Computed values

Compound & Space group & Method & Computed E$_{g}$ [eV] \\
\hline
LiGaSi$_{2}$O$_{6}$ clinopyroxene & C2/c & HISS & 7.64 \\